DFT (r2SCAN) gives TiCr2Co9 in R3m an enthalpy of formation of 0.06 eV atom⁻¹.
DFT (r2SCAN) gives monoclinic LaScTcO6 in C2, no. 5 an enthalpy of formation of -2.79 eV atom⁻¹.
r2SCAN+rVV10 gives rhombohedral K2AgAsI6 in R3, no. 146 an enthalpy of formation of -0.77 eV atom⁻¹.
DFT (r2SCAN) gives tetragonal Gd2MgGe2 in P4/mbm, no. 127 an enthalpy of formation of -0.84 eV atom⁻¹.
DFT (r2SCAN) gives Pd15AuBi4 in P4/mmm an enthalpy of formation of -0.21 eV atom⁻¹.
r2SCAN+rVV10 predicts that orthorhombic Rb2TlAgBr4 in Cmcm, no. 63 has an enthalpy of formation of -1.29 eV atom⁻¹.
DFT (r2SCAN) predicts that cubic K2PdH6 in Fm-3m, no. 225 has an enthalpy of formation of -0.29 eV atom⁻¹.
DFT (r2SCAN) predicts that orthorhombic Sc2Pt2CuZn in Ibam, no. 72 has an enthalpy of formation of -0.89 eV atom⁻¹.
DFT (r2SCAN) predicts that tetragonal Y2Ga8Al in P4/mmm, no. 123 has an enthalpy of formation of -0.35 eV atom⁻¹.
DFT (r2SCAN) gives tetragonal ScHfRu2 in P4/mmm, no. 123 an enthalpy of formation of -0.76 eV atom⁻¹.
r2SCAN+U gives tetragonal NaNiAlF6 in P4_2nm, no. 102 an enthalpy of formation of -3.16 eV atom⁻¹.
DFT (r2SCAN) predicts that orthorhombic Rh5Ge2Si in Pbam, no. 55 has an enthalpy of formation of -0.59 eV atom⁻¹.
r2SCAN+rVV10 gives C15H12N4O4S in P-1 an enthalpy of formation of -0.13 eV atom⁻¹.
DFT (r2SCAN) predicts that LaMgGa6 in Pmm2 has an enthalpy of formation of -0.27 eV atom⁻¹.
r2SCAN+rVV10 gives triclinic Cu(AsF6)2 in P-1, no. 2 an enthalpy of formation of -2.21 eV atom⁻¹.
DFT (r2SCAN) predicts that BaMnFeP2 in I-4m2 has an enthalpy of formation of -0.88 eV atom⁻¹.